Computed values

PET-OMat-S (machine-learned potential) gives TiTa2NiSi4 [Pmm2] (at 6 GPa) (remark: doubtful: it relaxed to a cell whose proportions differ from the given one's by over 8%) a volume of 14.2 Å³/atom.
PBEsol gives KScTe₄ [P4/nbm, no. 125] (with the lattice vectors of KGdTe₄) a mean distance to the nearest neighbour of 3.032 Å and a mean distance from the Sc site to its 8 nearest neighbours of 3.084 Å.
evGW@r²SCAN predicts that Ba₂O₉SnSrZr₂ [P3̄m1, no. 164] has a computed smallest direct gap of 6.510 eV.
rVV10 gives C₈H₁₈N₂Se₄ [C2/m, no. 12] (remark: doubtful) a hole mass (harmonic mean over directions) of 2.383 m_e.
PBEsol+SOC gives rock-salt YS [Fm-3m] a density of states within about 0.2 eV of the Fermi level of 0.434 states/eV per atom and a mean Fermi velocity of 9.133 10⁵ m/s.
HSE06 gives In6C3N2 [R-3m] a volume of 16.5 Å³/atom.
HSE06 predicts that SnGe6Se3Te4 [R3m] (remark: doubtful: it includes the strain energy of another functional's geometry) has a formation energy of -0.12 eV/atom.
BLYP predicts that NZn₂ [P4₂/mnm, no. 136] has a density of states within about 0.2 eV of the Fermi level of 0.397 states/eV per atom.